| formula | space group | case | theory | minimum direct energy gap Eg from HSE06-based G₀W₀ [eV] | minimum direct gap minus fundamental gap (G0W0 on HSE06) [eV] |
|---|---|---|---|---|---|
| Sb2Te3 | R-3m | start: HSE06 | G0W0 from HSE06 | 0.26 | 0.00 |
| LuBiTe3 | R3m | start: HSE06 | G0W0 from HSE06 | 1.33 | 0.06 |